At the r2SCAN meta-GGA level, Co4Fe5 (space group #139) shows a computed E_gap of 0.00 eV.